DFT results

the gas-phase abstraction Zn(CH3)2 + Cl → Zn(CH2)(CH3) + HCl by ωB97M-V//ωB97X-D3(BJ) => Eckart transmission coefficient for the highest-energy transition state at 100 °C 1, Eckart transmission coefficient for the highest-energy transition state at 200 °C 1, Eckart transmission coefficient for the highest-energy transition state at 300 °C 1, Eckart transmission coefficient for the highest-energy transition state at 400 °C 1
hafnon (HfSiO4), N dopant on an O site, spin state with total moment 0 μB for defect charge +1 and 1 μB for defect charge 0 by r2SCAN meta-GGA (remark: one charge is never the lowest (negative U); the same atoms are lower as another defect; the spin is unsure) => mass-weighted lattice relaxation ΔQ between the +1 and 0 charge states 5.78 amu^½ Å, max. atomic displacement, +1/0 0.86 Å